Computed values

We ran ωB97M-V/SMD//B3LYP-D4 with no outer waters and a literature proton hydration energy on the aqueous equilibrium [CdF3(H2O)2]⁻ ⇌ [CdF3(OH)]²⁻ + H2O + H⁺ (remark: this method missed its lab check; the method's mean absolute error on like measurements is 4.1 log units) and found that its −log Ka at 25 °C is 12.1 and its ΔG°_rxn(25 °C) is 69.3 kJ mol⁻¹. When the solution-phase equilibrium [VF5(OH)]⁻ ⇄ [VOF5]²⁻ + H⁺ (solvent: water) is calculated with r2SCAN-D4/SMD//B3LYP-D4 with no outer waters and a literature proton hydration energy (remark: the same calculation in ωB97M-V/SMD missed its lab check; the method's mean absolute error on like measurements is 4.0 log units), the −log Ka at 25 °C is -4.0. When the aqueous equilibrium [GeF2(OH)3]⁻ + H2O ⇌ [GeF2(OH)4]²⁻ + H⁺ is calculated with ωB97M-V/C-PCM//B3LYP-D4 with no outer waters and a literature proton hydration energy (remark: the same calculation in ωB97M-V/SMD missed its lab check), the −log Ka at 25 °C is 21.1. We ran PBE0-D3(BJ)/SMD//B3LYP-D4 with no outer waters and a literature proton hydration energy on the dissociation of aqueous C3H5N2⁺ into H⁺ and C3H4N2 (ligand, in any protonation state: pyrazole) (remark: the same calculation in ωB97M-V/SMD missed its lab check; the method's mean absolute error on like measurements is 3.8 log units) and found that its −log Ka at 25 °C is 1.5. When the aqueous equilibrium [Ru(H2PO4)(H2O)5]²⁺ ⇌ [Ru(HPO4)(H2O)5]⁺ + H⁺ (ligand, in any protonation state: phosphate) is calculated with ωB97M-V/SMD//B3LYP-D4 with no outer waters and a literature proton hydration energy (remark: this method missed its lab check; the method's mean absolute error on like measurements is 4.1 log units), the −log Ka at 25 °C is -3.8 and the ΔG°_rxn(25 °C) is -21.6 kJ mol⁻¹. When the solution-phase equilibrium [CuF3(H2O)]⁻ ⇄ [CuF3(OH)]²⁻ + H⁺ (solvent: water) is calculated with r2SCAN-D4/SMD//B3LYP-D4 with no outer waters and a literature proton hydration energy (remark: the same calculation in ωB97M-V/SMD missed its lab check; the method's mean absolute error on like measurements is 4.0 log units), the −log Ka at 25 °C is 13.5. When the dissociation of aqueous C3H11N2⁺ into H⁺ and C3H10N2 (ligand, in any protonation state: 1,3-diaminopropane) is calculated with LC-ωPBE-D3(BJ)/SMD//B3LYP-D4 with no outer waters and a literature proton hydration energy (remark: the same calculation in ωB97M-V/SMD missed its lab check; the method's mean absolute error on like measurements is 3.8 log units), the −log Ka at 25 °C is 12.6. We ran ωB97M-V/C-PCM//B3LYP-D4 with no outer waters and a literature proton hydration energy on the deprotonation of [Ga(C2H4NO2)(H2O)4]²⁺ in water to give [Ga(C2H4NO2)(OH)(H2O)3]⁺ and H⁺ (ligand, in any protonation state: glycinate) (remark: the same calculation in ωB97M-V/SMD missed its lab check) and found that its −log Ka at 25 °C is -8.7. We ran LC-ωPBE-D3(BJ)/SMD//B3LYP-D4 with no outer waters and a literature proton hydration energy on the dissociation of [VO2(C2H4O2)(H2O)3]⁺ into [VO(C2H3O2)(OH)2(H2O)], H2O and H⁺ in water (ligand, in any protonation state: acetate) (remark: the same calculation in ωB97M-V/SMD missed its lab check; the method's mean absolute error on like measurements is 4.1 log units) and found that its −log Ka at 25 °C is -4.5. When the ionization equilibrium La(OH)3(H2O)4 ⇄ H⁺ + La(OH)4(H2O)⁻ + 2 H2O in aqueous medium is calculated with r2SCAN-D4/SMD//B3LYP-D4 with no outer waters and a literature proton hydration energy (remark: the same calculation in ωB97M-V/SMD missed its lab check; the method's mean absolute error on like measurements is 4.0 log units), the −log Ka at 25 °C is 12.8. When the aqueous equilibrium [Si(C3H2O4)(OH)3]⁻ + H2O ⇌ [Si(C3H2O4)(OH)4]²⁻ + H⁺ (ligand, in any protonation state: malonate) is calculated with PBE0-D3(BJ)/SMD//B3LYP-D4 with 12 explicit outer waters (remark: the same calculation in ωB97M-V/SMD missed its lab check; the method's mean absolute error on like measurements is 2.2 log units; a species often fell apart among outer waters), the −log Ka at 25 °C is 8.9. We ran PBE0-D3(BJ)/SMD//B3LYP-D4 with no outer waters and a literature proton hydration energy on the aqueous equilibrium [SeO2(OH)2] ⇌ [SeO3(OH)]⁻ + H⁺ (remark: the same calculation in ωB97M-V/SMD missed its lab check; the method's mean absolute error on like measurements is 4.1 log units) and found that its −log Ka at 25 °C is -4.6. When the aqueous equilibrium [Ca(HO2)(H2O)6]⁺ ⇌ [Ca(HO2)(OH)(H2O)5] + H⁺ (ligand, in any protonation state: peroxide) is calculated with PBE0-D3(BJ)/SMD//B3LYP-D4 with 12 explicit outer waters (remark: the same calculation in ωB97M-V/SMD missed its lab check; the method's mean absolute error on like measurements is 2.2 log units), the −log Ka at 25 °C is 10.2. We ran r2SCAN-D4/SMD//B3LYP-D4 with no outer waters and a literature proton hydration energy on the dissociation of aqueous [MoO2(C4H5O6)(OH)(H2O)] into H⁺ and [MoO2(C4H4O6)(OH)(H2O)]⁻ (ligand, in any protonation state: L-tartrate) (remark: the same calculation in ωB97M-V/SMD missed its lab check; the method's mean absolute error on like measurements is 4.0 log units) and found that its −log Ka at 25 °C is -3.0. We ran ωB97M-V/SMD//B3LYP-D4 with 12 explicit outer waters on the dissociation of [Pt(OH)3(H2O)3]⁺ into [Pt(OH)4(H2O)2] and H⁺ in aqueous solution (remark: this method missed its lab check; the method's mean absolute error on like measurements is 1.6 log units) and found that its −log Ka at 25 °C is 4.5 and its ΔG°_rxn(25 °C) is 25.9 kJ mol⁻¹. We ran ωB97M-V/SMD//B3LYP-D4 with 12 explicit outer waters on the aqueous equilibrium [Si(C6H4O2)2(OH)]⁻ + H2O ⇌ [Si(C6H4O2)2(OH)2]²⁻ + H⁺ (ligand, in any protonation state: catecholate) (remark: this method missed its lab check; the method's mean absolute error on like measurements is 1.6 log units) and found that its −log Ka at 25 °C is 6.3 and its ΔG°_rxn(25 °C) is 35.9 kJ mol⁻¹. When the acid ionization of [Ru(C3H4N2)(H2O)5]³⁺ in water to H⁺ and the conjugate base [Ru(C3H4N2)(OH)(H2O)4]²⁺ (ligand, in any protonation state: pyrazole) is calculated with r2SCAN-D4/SMD//B3LYP-D4 with 12 explicit outer waters (remark: the same calculation in ωB97M-V/SMD missed its lab check; the method's mean absolute error on like measurements is 2.6 log units), the −log Ka at 25 °C is 0.3. When the dissociation of [In(OH)2(H2O)4]⁺ into [In(OH)3(H2O)3] and H⁺ in aqueous solution is calculated with ωB97M-V/SMD//B3LYP-D4 with 12 explicit outer waters plus a DLPNO-CCSD(T) correction found without them (remark: the same calculation in ωB97M-V/SMD missed its lab check; the method's mean absolute error on like measurements is 1.9 log units), the −log Ka at 25 °C is 8.1. We ran PBE0-D3(BJ)/SMD//B3LYP-D4 with no outer waters and a literature proton hydration energy on the acid ionization of [Cr(NH3)(H2O)5]³⁺ in water to H⁺ and the conjugate base [Cr(NH3)(OH)(H2O)4]²⁺ (remark: the same calculation in ωB97M-V/SMD missed its lab check; the method's mean absolute error on like measurements is 4.1 log units) and found that its −log Ka at 25 °C is -1.9. When the loss of H⁺ from C2HF3O2 to give C2F3O2⁻ in water (ligand, in any protonation state: trifluoroacetate) is calculated with PBE0-D3(BJ)/SMD//B3LYP-D4 with 12 explicit outer waters (remark: the method's mean absolute error on like measurements is 1.6 log units; a species often fell apart among outer waters), the −log Ka at 25 °C is -1.7. When [TiO(C2H2O4)(H2O)4]²⁺ = [Ti(C2O4)(OH)(H2O)3]⁺ + H2O + H⁺ (aqueous) (ligand, in any protonation state: oxalate) is calculated with ωB97M-V/SMD//B3LYP-D4 with 12 explicit outer waters (remark: this method missed its lab check; the method's mean absolute error on like measurements is 1.6 log units; a structure keeps a stray imaginary mode), the −log Ka at 25 °C is -3.6 and the ΔG°_rxn(25 °C) is -20.5 kJ mol⁻¹. When the aqueous equilibrium C3H6O3 ⇌ C3H5O3⁻ + H⁺ (ligand, in any protonation state: L-lactate) is calculated with DLPNO-CCSD(T)/CBS//B3LYP-D4 plus ωB97M-V/SMD solvation with no outer waters and a literature proton hydration energy (remark: the same calculation in ωB97M-V/SMD missed its lab check; the method's mean absolute error on like measurements is 3.2 log units), the −log Ka at 25 °C is 6.1. We ran DLPNO-CCSD(T)/CBS//B3LYP-D4 plus ωB97M-V/SMD solvation with no outer waters and a literature proton hydration energy on the acid ionization of [Rh(H2O)6]³⁺ in water to H⁺ and the conjugate base [Rh(OH)(H2O)5]²⁺ (remark: the same calculation in ωB97M-V/SMD missed its lab check; the method's mean absolute error on like measurements is 4.4 log units) and found that its −log Ka at 25 °C is -5.2. When the protolytic equilibrium [MoOF(OH)2(H2O)2] ⇌ H⁺ + [MoOF(OH)3]⁻ + H2O in aqueous medium is calculated with r2SCAN-D4/SMD//B3LYP-D4 with no outer waters and a literature proton hydration energy (remark: the same calculation in ωB97M-V/SMD missed its lab check; the method's mean absolute error on like measurements is 4.0 log units), the −log Ka at 25 °C is 0.7.